Simulation summary

Q: What does DFT-r2SCAN give for Zn₃S₂Se [P3m1]?
A: The calculated band gap is 2.18 eV.

Q: What does MACE-MPA-0 (machine-learned potential) give for AgCuAl4 [P4/mmm]?
A: The bulk modulus is 73 GPa.